Formula; System; Functional; Remark; Result
dried amorphous SiO2 surface with strained, exposed Si and a free OH density of 1.4 nm⁻²; Cl atom (bonded to Si of the surface) of reacted Si(nPr)Cl3 (split into C3H7Cl2Si (on O) and Cl (on Si)), adsorbed at an areal density of 0.69/nm²; PBEsol ΔSCF on r2SCAN+rVV10 geometries; "its lab check passed, but had no case like this; one small patch, and a learned potential made the glass; the surface is metastable, as it has a lower form; other products may be lower"; Cl 2p3/2 XPS peak position on a binding-energy scale zeroed at the adsorbate-free surface's vacuum level and calibrated with one measured line 206.02 eV
(2×2)-O/Ru(0001) (0.25 ML, hcp hollow); Cl atom (bonded to Mo, and to Ru of the surface) of intact adsorbed MoOCl4, adsorbed at an areal density of 0.99/nm²; PBEsol ΔSCF on r2SCAN+rVV10 geometries; "its lab check passed, but had no case like this; at best metastable, as a reacted form is lower"; Cl 2p3/2 binding energy (referenced to the Fermi level, calibrated to one measured line) 198.04 eV
pristine Mo(110); "Cl atom (in Cl3Si; bonded to Si, and to Mo of the surface) of the adsorbed product of the step SiCl4 → SiCl3* + Cl*, adsorbed at an areal density of 0.89/nm²"; RPBE ΔSCF on r2SCAN+rVV10 geometries; "its lab check passed, but had no case like this; the product may have lower forms"; Cl 2p3/2 binding energy (referenced to the Fermi level, calibrated to one measured line) 199.35 eV
clean monoclinic HfO2(001) surface; "Cl atom (in Cl3Ti; bonded to Ti, and to 2 Hf of the surface) of reacted TiCl4 (split into Cl3Ti (on Hf and O) and Cl (on Hf)), adsorbed at an areal density of 0.95/nm²"; PBEsol ΔSCF on r2SCAN+rVV10 geometries; "its lab check passed, but had no case like this; the surface is metastable, as it has a lower form; other products may be lower"; Cl 2p3/2 XPS peak position on a binding-energy scale zeroed at the adsorbate-free surface's vacuum level and calibrated with one measured line 205.44 eV
bare a-InGaZnO4 surface; Cl atom (bonded to Ga, and to Zn of the surface) of intact adsorbed GaCl3, adsorbed at an areal density of 0.86/nm²; HSE06 ΔSCF on r2SCAN+rVV10 geometries; "its lab check passed, but had no case like this; one small patch, and a learned potential made the glass; partly dissociated, with a bond stretched by over 18%"; Cl 2p3/2 XPS peak position on a binding-energy scale zeroed at the adsorbate-free surface's vacuum level and calibrated with one measured line 204.40 eV
pristine Ir(111); Cl atom (bonded to Zr) of intact adsorbed ZrCl4, adsorbed at an areal density of 0.98/nm²; RPBE ΔSCF on r2SCAN+rVV10 geometries; its lab check passed, but had no case like this; Cl 2p3/2 binding energy (referenced to the Fermi level, calibrated to one measured line) 198.07 eV
bare Si(100), with buckled dimers (p(2×2)); "Cl atom (in CH3AlCl; bonded to Al) of reacted AlMe2Cl (split into CH3AlCl (on Si) and CH3 (on Si)), coverage 0.85 per nm²"; r2SCAN ΔSCF on r2SCAN+rVV10 geometries; "its lab check passed, but had no case like this; other products may be lower"; Cl 2p3/2 XPS peak position on a binding-energy scale zeroed at the adsorbate-free surface's vacuum level and calibrated with one measured line 203.36 eV